First-principles data

Ti₂Al (#62) / DFT (LDA) (remark: doubtful: it includes the strain energy of another functional's geometry) / formation energy per atom: -0.30 eV atom⁻¹
TiP₂O₆F₂ (#147), ultrathin sheet, 1-layer-thick film / r²SCAN+D3(BJ) / formation energy per atom: -2.78 eV atom⁻¹
Hf₂Au₈Zn (#71) / mBEEF (remark: doubtful: it includes the strain energy of another functional's geometry) / formation energy per atom: -0.43 eV atom⁻¹
Ba₂Sr₂P₂O (#139) / hybrid DFT (HSE06) (remark: doubtful: it includes the strain energy of another functional's geometry) / formation energy per atom: -1.67 eV atom⁻¹
Hf₃S₃Se₂Te (#8) / r²SCAN+D3(BJ) / formation energy per atom: -1.62 eV atom⁻¹
ZrNbCN (P3m1) / hybrid DFT (HSE06) / formation energy per atom: -1.01 eV atom⁻¹
Ga₅BAs₆ (#6) / DFT (r2SCAN) / formation energy per atom: -0.31 eV atom⁻¹
Ba3In2As4 (C2/m) / SevenNet-0 (machine-learned potential) / formation energy per atom: -0.86 eV atom⁻¹
NbB3 (C2/c) / DFT-PBEsol / formation energy per atom: -0.55 eV atom⁻¹
Sc₅ZrRh₄ (#123) / hybrid DFT (HSE06) (remark: doubtful: it includes the strain energy of another functional's geometry) / formation energy per atom: -0.99 eV atom⁻¹
LaSc2In3 (P4/mmm) / DFT (LDA) (remark: doubtful: it includes the strain energy of another functional's geometry) / formation energy per atom: -0.51 eV atom⁻¹
VSe₂ (#160), ultrathin sheet, 1-layer-thick film / r²SCAN+D3(BJ) / formation energy per atom: -0.75 eV atom⁻¹
W₃Si₅Ge (#5) / DFT-PBEsol / formation energy per atom: -0.29 eV atom⁻¹
MgV₂O₄ (#156) / DFT (r2SCAN) / formation energy per atom: -2.74 eV atom⁻¹
HfZr₃V₄C₆N₂ (#6) / hybrid DFT (HSE06) / formation energy per atom: -0.93 eV atom⁻¹
CoCuInBi (#26) / vdW-DF2 (remark: doubtful: it includes the strain energy of another functional's geometry) / formation energy per atom: 0.55 eV atom⁻¹
SrCO₃ (#40) / MACE-MPA-0 (machine-learned potential) / formation energy per atom: -2.42 eV atom⁻¹; vs experiment: SrCO3 (Pnma): formation enthalpy -2.5291 eV/atom (298 K)
BaCu₂Si (#194) / MACE-MPA-0 (machine-learned potential) / formation energy per atom: -0.27 eV atom⁻¹
Ge₂SnSi₂C₃ (#1) / DFT (r2SCAN) / formation energy per atom: 0.42 eV atom⁻¹
CaPd₄In₂Sn (#166) / hybrid DFT (HSE06) / formation energy per atom: -0.75 eV atom⁻¹
Al₂S₂Se (#12) / vdW-DF-cx (remark: doubtful: it includes the strain energy of another functional's geometry) / formation energy per atom: -1.08 eV atom⁻¹
TiTe₂ (#186) / MACE-MPA-0 (machine-learned potential) (remark: doubtful: it includes the strain energy of another functional's geometry) / formation energy per atom: -0.72 eV atom⁻¹; vs experiment: TiTe2 (P-3m1): formation enthalpy -50.9 kcal/mol
AgBC4P4 (P-43m) / TPSS / formation energy per atom: 0.87 eV atom⁻¹
Ta12IrRh3 (Fm-3) / PET-OMat-S (machine-learned potential) / formation energy per atom: -0.37 eV atom⁻¹
Fe6Co5Ni (P-3m1) / DFT-PBEsol / formation energy per atom: 0.00 eV atom⁻¹
MnAu5Ni6 (Pmm2) / DFT-PBEsol (remark: doubtful) / formation energy per atom: 0.12 eV atom⁻¹
Ba2Ge6Te7Se (Cm) / hybrid DFT (HSE06) (remark: doubtful: it includes the strain energy of another functional's geometry) / formation energy per atom: -0.49 eV atom⁻¹
Sn₆SSe₅ (#12) / DFT-PBEsol / formation energy per atom: -0.45 eV atom⁻¹
YLuO3 (R3c) / r²SCAN+D3(BJ) / formation energy per atom: -3.88 eV atom⁻¹
BaSrGeS₄ (#11) / N12 / formation energy per atom: -1.39 eV atom⁻¹
Zr₄NiGa (#97) / r²SCAN+rVV10 / formation energy per atom: -0.39 eV atom⁻¹
Au₂Sn₃ (#167) / DFT-PBEsol / formation energy per atom: -0.14 eV atom⁻¹